Simulation summary

According to RPBE ΔSCF on r2SCAN+rVV10 geometries, a surface W atom (bonded to H and 10 W, and to N of the adsorbate; 0.2 Å above the adsorbate-free surface's top heavy atom) beside reacted Ti(NMe2)4 (split into C8H23N4Ti (on W) and H (on W)) on clean W(110) surface (θ = 0.88 nm⁻²) (remark: its lab check passed, but had no case like this; other products may be lower) has a W 4f7/2 BE (vs. E$_F$, one-point calibration to experiment) of 31.39 eV and a ΔE$_B$(W 4f7/2) relative to the substrate line of 0.00 eV.